formula	space group	theory	result
Ru3Cr3SiP2	P-62m, hexagonal	DFT (PBE)	formation energy from the elements -0.42 eV/atom
BeLiN	P213, cubic	DFT (PBE)	total magnetic moment per atom 0.00 μ_B/atom
Ba3P14	Pm, monoclinic	r2SCAN+rVV10	formation energy from the elements -0.54 eV/atom
TaPtKTe3	P21/m, monoclinic	DFT (r2SCAN)	mean atomic volume 28.5 Å^3/atom
tugarinovite (MoO2)	-	r2SCAN+rVV10	average potential for lithium uptake down to 0.05 V 1.39 V; specific capacity for lithium down to 0.05 V 838 mAh/g; ΔV/V0 after Li uptake to a lower cutoff of 0.05 V 93 %
CoNiAc2O6	R-3, rhombohedral	hybrid DFT (HSE06)	Eg (HSE06) 0.76 eV
Pd4Mn2MgSb	P4/mmm, tetragonal	DFT (r2SCAN)	density ρ 8.86 g/cm3; cohesive energy (E_coh) 3.91 eV/atom; DOS at EF 0.30 per eV per atom
ZnRb2GeSe4	I-42m, tetragonal	r2SCAN+rVV10	density ρ 4.71 g/cm3; formation energy ΔEcp relative to the most competing phases 7 meV per atom; cohesive energy (E_coh) 3.25 eV/atom
CdLaCsTe3	Cmcm, orthorhombic	hybrid DFT (HSE06)	calculated E_gap 2.46 eV
BaAu2P4	Fddd	DFT (r2SCAN)	calculated min. direct gap 0.83 eV
WSiI2Cl5	P21/m, monoclinic	r2SCAN+U+rVV10	formation energy from the elements -0.99 eV/atom
Al2MgSe4	R-3m, rhombohedral	DD-r2SCANH with spin-orbit coupling	calculated E_gap 2.67 eV